ZnMgSe2 in P1 / HSE06 hybrid DFT / E_f: -1.13 eV per atom
CdGe₂ZnO₄ in #65 / SevenNet-0 (machine-learned potential) / E_f: -0.86 eV per atom